Simulation summary

## CoZr<sub>3</sub>Ge<sub>3</sub> in C2/m, No. 12
r²SCAN results
Zr 4d contribution to N(E<sub>F</sub>) in states per eV per Zr atom: 0.57
Co 3d contribution to N(E<sub>F</sub>) in states per eV per Co atom: 0.80
Ge 4s contribution to N(E<sub>F</sub>) in states per eV per Ge atom: 0.009
Ge 4p contribution to N(E<sub>F</sub>) in states per eV per Ge atom: 0.11